DFT results

Mg3Ni (space group Pnma, no. 62) by r²SCAN -> imaginary dielectric function ε_2 (interband only) at 3 eV 8.3, imaginary dielectric function ε_2 (interband only) at 5 eV 2.0